First-principles data

Calculations on Ru3RhCo6 in P3m1 with PBEsol (remark: doubtful) yield a cell volume per atom of 12 Å3/atom.

Calculations on LiVNO in Pmmn with PET-OMAD-S (machine-learned potential) yield a cell volume per atom of 8 Å3/atom.